Calculated properties

Compound; Case; Theory; Remark; Harmonic frequency [1/cm]
α-cristobalite SiO2(101) surface with 4.9 single silanol groups per nm²; "band of the N-C stretch of CH3 bonded to N (mixed with the C-C stretch of CH3 bonded to C; one mode per cell) at the reacting site before the step O-Hf(NEtMe)(OH)2* + H2O → O-Hf(OH)3* + HNEtMe (earlier: Hf(NEtMe)4 binds at O-H and loses NEtMe as HNEtMe, then H2O replaces the grafted group's NEtMe with OH, releasing HNEtMe (twice)), 1.6 nm² supercell"; rev-vdW-DF2; such values missed their lab check in r2SCAN+rVV10; 969